DFT results

Rb3Al2GaBi3H3 (R3), +2% uniaxial strain along [1-100]; r2SCAN; calculated band gap 0.50 eV
IrPtAl2 (P4/mmm); optPBE-vdW (remark: without LO-TO splitting); highest zone-center phonon frequency 312 cm-1